We ran GLLB-SC on Zn5MgO6 [P-4m2] (uniaxial strain ∥ [100]: -0.75%) and found that its calculated band gap is 2.60 eV.
We ran SevenNet-0 (machine-learned potential) on wurtzite aluminum antimonide (relaxed from Cmc2_1) and found that its energy relative to the rocksalt structure is -174.3 meV/atom.
When RuZrHfN3 [P2_1/m] is calculated with PET-OMat-S (machine-learned potential), the shear modulus (Hill average) is 115.5 GPa, the Young's modulus (Hill average) is 297.2 GPa, the Poisson's ratio (Hill average) is 0.287, the longitudinal speed of sound in a polycrystal is 6.236 km/s, the transverse speed of sound in a polycrystal is 3.409 km/s and the elastic Debye temperature is 501.5 K.
When Al5GaP6 [P31m] (-1.6% biaxial strain in the (0001) plane) is calculated with PBEsol, the volume is 20.1 Å³/atom.
We ran PBE on CoMnTe2S2 [Pm] ((001) plane strained biaxially by +1.2%) (remark: doubtful) and found that its longest distance from S to its first shell of neighbours is 2.819 Å and its strain normal to the (001) plane is -0.357 %.
When Nb3Hf5C8 [P4/mmm] (50% unlike-species pairs, P4/mmm ordering) is calculated with SevenNet-l3i5 (machine-learned potential), the formation energy is -0.84 eV/atom.
When YGa2B3N6 [P3m1] is calculated with TPSS, the mean electron effective mass is 1.79 m_e.
We ran PBE on ordered Ni2In0.4Al0.6 [Pnnm] and found that its net magnetic moment is 0.00 μB/atom.
When β-Ge3N4 [P63/m] (+0.8% uniaxial strain along [0001]) is calculated with HSE06@PBE, the calculated smallest direct gap is 3.230 eV.
We ran PBEsol on Ta2SrLi2Te7 [I4/mmm] and found that its density is 6.908 g/cm³, its mean distance to the nearest neighbour is 2.813 Å, its lattice constant a is 5.593 Å, its lattice constant c is 20.85 Å and its mean distance from the Te site to its first shell of neighbours is 2.816 Å.
We ran r2SCAN on L12 Pt3Ti and found that its formation energy is -0.92 eV/atom.
We ran revTPSS on zirconium disulfide (ZrS2) [Fm-3m] (remark: doubtful) and found that its density of states within about 0.2 eV of the Fermi level is 0.142 states/eV per atom.
When VF2 [P42/mnm] is calculated with PW91 (remark: without LO-TO splitting), the highest zone-center phonon frequency is 454 cm-1.
When ordered In0.5Sc0.5N [P3m1] is calculated with SevenNet-0 (machine-learned potential), the elastic constant C44 is 42.29 GPa, the Poisson's ratio (Hill average) is 0.355, the longitudinal speed of sound in a polycrystal is 6.147 km/s, the transverse speed of sound in a polycrystal is 2.911 km/s and the elastic Debye temperature is 393.0 K.
We ran LDA on InGa5N6 [P3m1] and found that its formation energy is -0.68 eV/atom.
We ran LDA on Heusler AlFe2Mn (remark: not the ground state) and found that its net magnetic moment is 0.51 μB/atom. Experimentally, it has a saturation moment per atom of 0.395 μB (L2_1).
We ran r2SCAN+SOC on ordered SnS0.5Se0.5 [Pmm2] ((001) plane strained biaxially by +1%) and found that its volume is 26.6 Å³/atom.
When cubic cesium lead bromide (+2.4% axial strain along [110] at fixed cross-section) is calculated with PBE, the mean electron effective mass is 0.24 m_e.
We ran PBEsol on silica (SiO2) [P6_222] and found that its mean electron effective mass is 0.52 m_e. Measurements on SiO2 (amorphous) find an electron mass of 0.5 m_e (film, tunnelling effective mass, thermally grown thin oxide, Fowler-Nordheim tunnelling).
When Al3PAs2 [P3m1] is calculated with GW (G₀W₀@LDA), the calculated band gap is 1.83 eV.
We ran MS2 on ordered Mg0.5Zn0.5Se [P3m1] (remark: doubtful: it includes the strain energy of another functional's geometry) and found that its formation energy is -0.99 eV/atom.
We ran PBE+D3(BJ) on CaCl2-type calcium bromide [Pnnm] and found that its lowest optical phonon at the zone centre (negative if imaginary) is 47.17 cm⁻¹.
We ran PBEsol on ordered Ag2Sb0.5As0.5 [P4mm] (uniaxial strain ∥ [100]: +1.5%) and found that its calculated band gap is 0.00 eV.
We ran PBE on AgGaTe2 [R3m] and found that its formation energy is -0.21 eV/atom. Measurements on AgGaTe2 (I-42d) find a formation enthalpy of -140.2 kJ/mol.